First-principles data

HSE06 hybrid DFT gives Al$_3$La$_5$O$_{18}$Ti$_3$ (C2/m, no. 12) a formation enthalpy of -3.4 eV per atom.